At the PBE level, a sheet of Bi3Sb3Se2STe6 (+4.5% uniaxial strain in its plane, at right angles to a shortest lattice vector) (remark: doubtful) shows an ionization potential of 5.87 eV.
In the lab, MnSe2 (P-3m1) shows a saturation moment per atom of 1.3 μB (monolayer, film, approximate, MBE-grown on GaSe-seeded GaAs). According to PBEsol, cubic MnSe₂ [No. 205] (+1% (001) biaxial strain) (remark: not the ground state) has a net magnetic moment of 0.35 μB per atom.
According to PBEsol, rhombohedral Mo₃Ru₃Co [No. 160] has a volume of 13.8 Å³ per atom.
At the r²SCAN level, Zn6S2Se3Te [P3m1] shows a volume of 22.6 Å³ per atom.